DFT results

As on Ga's site with added H near the interface of Al2O3 on cation-terminated In0.5Ga0.5As(001), In0.5Ga0.5As side, 0.6 Å from interface 1, i.e. the upper (001) face of In0.5Ga0.5As with cation termination meeting Al2O3 / HISS (remark: one site in one model; one charge is only metastable; the passivant doesn't stay bonded at the defect; includes a wider rearrangement of the stack; the same calculation in HSE06 missed its lab check) / defect transition level (+2/+1) above EV of In0.5Ga0.5As: -0.48 eV / defect transition level (+1/0) above EV of In0.5Ga0.5As: 1.15 eV